formula  symmetry  system  functional  remark  result
LiSb3O4Cl2  No. 38  -  derived from diffusion Monte Carlo on cohesion (with LDA's fixed nodes) and from the RPA on formation and cohesion (on r²SCAN's orbitals)  -  RPA underestimate of E_coh 0.14 eV per atom
Fe8Co2Ga(102) slab  No. 12  -  DFT-r2SCAN  -  surface energy γ 2.39 J/m2
Fe2Co3  I4/mmm  -  DFT-r2SCAN  -  energy released in the reaction with solid sulfur 1.02 eV per S atom; first-stage gravimetric S uptake capacity 3.7 %
Ba2MnTeO6  No. 225  -  DFT-HSE06  -  calculated smallest direct gap 2.13 eV
Bi2CoFeO6(101) slab  No. 99  -  DFT-r2SCAN  may be polar  surface energy γ 0.99 J/m2
HfZr4N5  I4/m  (001) surface  DFT-r2SCAN  -  surface energy γ 1.59 J/m2
SrAl2Ge2O8  No. 147  -  AFQMC on cohesion (with the RPA's size correction)  -  auxiliary-field QMC cohesive energy E_coh 5.702 eV per atom; ratio of the correlation contribution to the total cohesive energy 32 %
Ba2CaP2  No. 14  -  DFT-HSE06  -  calculated smallest direct gap 2.18 eV
Ba11Cd6Sb12  No. 12  -  r²SCAN+rVV10  -  ρ_calc 5.78 g cm⁻³; energy above the convex hull of competing phases -2 meV per atom; E_coh 3.32 eV per atom
MgCd2Te3  Cc  -  r²SCAN+rVV10  -  net magnetization 0.00 Bohr magnetons per atom
stannite-type Cu2CdSnSe4  -  -  DFT-r2SCAN  -  ΔHf -0.45 eV per atom
Cu5Cr2O10  P-1  -  r²SCAN+U  -  bulk modulus B 68 GPa
Sr2AuSb  No. 225  -  DFT-r2SCAN  with spin-orbit coupling  energy above the convex hull of competing phases 33 meV per atom
K2NiF4-type K2CoF4  -  -  DFT-HSE06  -  largest atomic magnetic moment 2.64 μ_B; saturation magnetization 0.00 T; energy change from FM to the most stable non-FM ordering -31 meV per magnetic atom
ScVMo  No. 74  -  DFT-r2SCAN  -  net magnetization 0.00 Bohr magnetons per atom
orthorhombic LaScO3  Pnma  (001) surface  DFT-r2SCAN  -  surface energy γ 1.31 J/m2
Hf2TcCo  Fm-3m  (211) surface  DFT-r2SCAN  -  surface energy γ 2.72 J/m2
Al2SbAs  No. 115  -  r²SCAN+rVV10  -  ΔHf -0.39 eV per atom
MnRu3Ge8  No. 123  -  DFT-r2SCAN  -  net magnetization 0.00 Bohr magnetons per atom
LiGe3SbTe5  No. 160  -  HSE06+D3  -  calculated bandgap energy 0.76 eV
Ba2NbO4(001) slab  No. 139  -  DFT-r2SCAN  -  E_vac − EF 2.28 eV
Ti3Si2  No. 127  -  DFT-r2SCAN  -  ΔHf -0.80 eV per atom
Sc3MgIr4  No. 166  -  DFT-r2SCAN  -  net magnetization 0.00 Bohr magnetons per atom
Rb2SiI6  Fm-3m  -  r²SCAN+rVV10  -  ΔHf -0.90 eV per atom
NaBaAs  P-62m  -  diffusion Monte Carlo on cohesion (with LDA's fixed nodes)  -  diffusion Monte Carlo cohesive energy 3.05 eV per atom
Cs2Li3Br5  No. 12  -  r²SCAN+rVV10  -  bulk modulus B 18 GPa
In2TeS2(0001) slab  No. 160  -  r²SCAN+rVV10  may be polar  surface energy γ 0.25 J/m2
Mg2NbN3  No. 15  -  DFT-HSE06  -  calculated smallest direct gap 2.52 eV; calculated electronic band gap Eg with SOC included 1.93 eV
YInTe3  Cmc21  -  DFT-HSE06  -  calculated smallest direct gap 1.44 eV
Ba5SrO6  No. 12  -  DFT-r2SCAN  -  volume 20.6 Å^3/atom
KLiBeH4  Pnma  -  DFT-r2SCAN  -  mass loss as H2 in the first decomposition step 1.71 %
BaGa2SiS6(010) slab  No. 1  -  DFT-r2SCAN  -  surface energy γ 0.41 J/m2